According to rev-vdW-DF2, the O$_2$/Rh(211) adsorption system (remark: some starts fell apart, so it may be short-lived) has a vibrational zero-point energy change accompanying adsorption of 0.05 eV, a Bader net charge Q$_{ads}$ of -0.62 e, an adsorption-induced work function change at a coverage of one adsorbate per 1.07 nm² of 0.40 eV and a highest harmonic wavenumber of the adsorbate of 789 1/cm. At the rev-vdW-DF2 level, CH3 adsorbed on Si-terminated Mo5Si3(110) shows a vibrational zero-point energy change accompanying adsorption of 0.14 eV, a Bader net charge Q$_{ads}$ of -0.40 e, an adsorption-induced work function change at a coverage of one adsorbate per 1.01 nm² of -0.21 eV and a highest harmonic wavenumber of the adsorbate of 3021 1/cm. At the rev-vdW-DF2 level, MoCl$_4$ adsorbed on the Mo/N-terminated (001) surface of β-Mo$_2$N shows a vibrational zero-point energy change accompanying adsorption of 0.04 eV, a Bader net charge Q$_{ads}$ of -1.27 e, an adsorption-induced work function change at a coverage of one adsorbate per 1.08 nm² of 0.57 eV and a highest harmonic wavenumber of the adsorbate of 263 1/cm. According to rev-vdW-DF2, H$_2$O on tetragonal WSi$_2$(112) with Si termination has a vibrational zero-point energy change accompanying adsorption of 0.08 eV, a Bader net charge Q$_{ads}$ of -0.02 e, an adsorption-induced work function change at a coverage of one adsorbate per 1.24 nm² of -0.61 eV and a highest harmonic wavenumber of the adsorbate of 3613 1/cm.